Calculated properties

Crystal; Symmetry; Case; Method; Result
cubic bismuth arsenide; Fm-3m, cubic; -; r2SCAN+rVV10; "density 8.90 g/cm³; cohesive energy 2.80 eV/atom; states at Fermi level 0.038 per eV per atom"
SrBr2; Pnma; (100) surface; r²SCAN; ionization energy 7.13 eV